Calculated properties

- Pb2MgSeTe2 (P3m1), at 3 GPa: PET-OMAD-S (machine-learned potential) V/N 27 Å3/atom
- SrRuO3 (I4/mcm), +3% uniaxial strain along [110]: DFT (PBE) strain averaged over the two transverse directions -0.732 %
- MgCdZn2Se4 (P3m1): MACE-MPA-0 (machine-learned potential) min. optical phonon freq. at Γ (imag. as negative) 19.27 cm-1
- WMoS2Se2, free-standing 2D crystal, biaxially strained in plane by +1.6%: DFT (PBEsol) mean nearest-neighbor separation 2.442 Å, thickness d from the bottommost to the topmost atom 3.328 Å, shortest S–neighbor distance in the first coordination shell 2.394 Å, maximum first-shell bond length around sulfur 2.411 Å
- iron bromide FeBr2, free-standing 2D crystal: HSE06 hybrid DFT (remark: doubtful: this k-mesh is coarse for a metal) work function Φ 5.5 eV
- AsAl2BN4 (Pm, no. 6): DFT (PBE) shortest N–neighbor distance in the first coordination shell 1.522 Å, maximum first-shell bond length around nitrogen 2.066 Å
- TiSiO4 (R3m, no. 160): r2SCAN meta-GGA (remark: doubtful) average electron effective mass 3.49 m₀
- GeSi2N4 (P21/m, no. 11), under biaxial strain of -3% in the (001) plane: GFN1-xTB (tight binding) V/N 11 Å3/atom
- fcc Ir: DFT (PBE) incompressibility 349 GPa; vs observed: bulk modulus 358 GPa (fcc)
- Sr-Mn-Re-Pb compound Sr2MnRePb4 (I-4m2, no. 119): DFT-LDA ΔHf 0.2 eV/atom
- Cd2Zn2S3Se (P3m1, no. 156): SevenNet-0 (machine-learned potential) elastic stiffness constant C44 13.42 GPa, Hill-averaged Poisson ratio 0.362, polycrystalline longitudinal sound velocity 4.173 km/s, polycrystalline shear wave velocity 1.941 km/s, Debye temperature ΘD from the average sound velocity 225.9 K
- GaAl2As2Sb (Imm2): PBE+D3(BJ) ΔHf -0.3 eV/atom